gaseous Rh(C4H6), name: (butadiene)rhodium by binary-encounter-Bethe (BEB) theory on G0W0 levels//ωB97X-D3(BJ) (remark: not checked against measurements) => total electron-impact ionization cross section at 50 eV 19.1 Å², total electron-impact ionization cross section at 70 eV 19.7 Å², total electron-impact ionization cross section at 100 eV 19.0 Å², total electron-impact ionization cross section at 200 eV 15.0 Å², total electron-impact ionization cross section at 500 eV 8.82 Å², total electron-impact ionization cross section at 1000 eV 5.34 Å²
gaseous ZrH2Cl, name: chlorodihydridozirconium by binary-encounter-Bethe (BEB) theory on G0W0 levels//ωB97X-D3(BJ) (remark: not checked against measurements; a structure keeps a stray imaginary mode) => total electron-impact ionization cross section at 50 eV 9.57 Å², total electron-impact ionization cross section at 70 eV 9.70 Å², total electron-impact ionization cross section at 100 eV 9.14 Å², total electron-impact ionization cross section at 200 eV 6.94 Å², total electron-impact ionization cross section at 500 eV 3.95 Å², total electron-impact ionization cross section at 1000 eV 2.36 Å²
gaseous ZrMe, name: methylzirconium by binary-encounter-Bethe (BEB) theory on G0W0 levels//ωB97X-D3(BJ) (remark: not checked against measurements; a ground state's spin is unsure) => total electron-impact ionization cross section at 50 eV 11.0 Å², total electron-impact ionization cross section at 70 eV 10.8 Å², total electron-impact ionization cross section at 100 eV 9.87 Å², total electron-impact ionization cross section at 200 eV 7.29 Å², total electron-impact ionization cross section at 500 eV 4.08 Å², total electron-impact ionization cross section at 1000 eV 2.43 Å²
gaseous HfCl(OH), name: chloro(hydroxo)hafnium by binary-encounter-Bethe (BEB) theory on G0W0 levels//ωB97X-D3(BJ) (remark: not checked against measurements; the spin-orbit correction may lower a closed shell slightly too much) => total electron-impact ionization cross section at 50 eV 10.8 Å², total electron-impact ionization cross section at 70 eV 11.0 Å², total electron-impact ionization cross section at 100 eV 10.4 Å², total electron-impact ionization cross section at 200 eV 8.09 Å², total electron-impact ionization cross section at 500 eV 4.70 Å², total electron-impact ionization cross section at 1000 eV 2.84 Å²